Simulation summary

[r2SCAN+rVV10//rev-vdW-DF2] Hf(NH2)Cl2 adsorbed on Hf/N-terminated HfN(100) (remark: the same calculation in rev-vdW-DF2 missed its lab check): formation energy (against Hf(s), HCl(g), NH3(g) and H2(g)) = -6.51 eV
[rev-vdW-DF2] Co(0001) with adsorbed CCHC(CHC)CHC (remark: this method missed its lab check): formation energy (against CH4(g) and H2(g)) = 8.27 eV